At the rev-vdW-DF2 level, TiN2O6F2 (space group P-3m1) shows a mean atomic volume of 10.9 Å3/atom.
According to PBEsol, InAlNAs (space group R3m) has a mean atomic volume of 18.4 Å3/atom.
According to PET-OMAD-S (machine-learned potential), BaSbAs2 (space group C2/m) ([010], [100] shear strain component = +6.75%) has a strain-induced change in total energy of 11.02 meV atom⁻¹ and a stress in shear of 1.782 GPa.
At the optB88-vdW level, Ti5Co (space group P4/mmm) (remark: doubtful: it includes the strain energy of another functional's geometry) shows a formation energy of -0.13 eV per atom.
At the SCAN level, In3PAsSb (space group Pm) (uniaxially strained by -3.6% along [100], zero transverse strain) shows an optical transition energy (median) of 3.456 eV.
At the r2SCAN level, La2ScAlO6 (space group C2/m) shows a mean atomic volume of 12.1 Å3/atom.
According to MACE-MPA-0 (machine-learned potential), In4AsSb3 (space group Pc) has a bulk modulus B of 42 GPa.
According to HSE06, Sc4BiTe3 (space group Pmmm) has a computed bandgap energy of 0.00 eV.
According to r2SCAN, AgZnTe2 (space group Aem2) (remark: doubtful: it includes the strain energy of another functional's geometry) has a formation energy of -0.23 eV per atom.
According to HSE06+D3, CCl3F3Si (space group C2/m) (+1.6% uniaxial strain parallel to [100]) has a largest Cl–ligand distance in the first coordination shell of 2.009 Å.
At the TASK level, Cs4RbAuO2S (space group P4/mmm) (remark: doubtful) shows a harmonic mean of the directional hole effective masses of 1.968 mₑ.
At the PET-OMat-S (machine-learned potential) level, nickel germanide (space group C2/m) shows a formation energy of -0.19 eV per atom.
According to PET-OMAD-S (machine-learned potential), Mg2Si2SbPAs2 (space group C2) has a min. optical phonon freq. at Γ (imag. as negative) of 65.14 cm-1.
According to PBEsol, Cu3AgZn2Si2Te8 (space group C2) (-0.5% biaxial strain in the (010) plane) has an optical transition energy (median) of 3.068 eV, a strain-induced change in total energy of 0.293 meV atom⁻¹ and an average of the two in-plane principal stresses (tension taken as positive) of -0.326 GPa.
At the HSE06 level, Y2Co5P2 (space group P4/mmm) shows a near-Fermi-level density of states (DOS, window half-width ≈ 0.2 eV) of 0.305 states/eV per atom, a spin polarisation near the Fermi level of -25.45 % and a largest single-site spin moment (m_max) of 1.787 μ_B.
At the r2SCAN level, Ba4Zn2N2AsP (space group Pm) shows a conduction-band effective mass of 0.74 mₑ.
At the r2SCAN level, Mg2Ni2Si3 (space group C2/m) (under 4 GPa pressure) shows a largest Si–ligand distance in the first coordination shell of 2.946 Å and a change in cell volume of -3.073 %.
At the r2SCANh level, Li2HPS4 (space group P1) (-3% uniaxial strain along [100]) shows a computed bandgap energy of 3.56 eV.
According to r2SCAN, BaGa2Al2O7 (space group R32) (remark: doubtful) has a harmonic mean of the directional hole effective masses of 5.984 mₑ.
According to BLYP, La2Pd2Sn (space group P4/mbm) has a near-Fermi-level density of states (DOS, window half-width ≈ 0.2 eV) of 0.596 states/eV per atom.
At the MACE-MPA-0 (machine-learned potential) level, Sc3InO (space group Pm-3m) shows a mean atomic volume of 18.0 Å3/atom.
At the HSE06 level, Ga2AlP3 (space group C222) shows a computed minimum direct band gap of 2.328 eV.
According to LDA, Zr3SSe3Te2 (space group P3m1) (-1.2% (0001) biaxial strain) has a computed bandgap energy of 0.00 eV.
According to PET-OMat-S (machine-learned potential), Mn4FePtNi4 (space group P4/m) has a bulk modulus B of 162 GPa.